monoclinic Lu2O3 (C2/m) / SevenNet-l3i5 (machine-learned potential) / E − E(Ia-3) 57.18 meV atom⁻¹
In<sub>2</sub>O<sub>3</sub> (P-4m2) / DFT-LDA (remark: doubtful: it includes the strain energy of another functional's geometry) / E − E(Ia-3) 363.5 meV atom⁻¹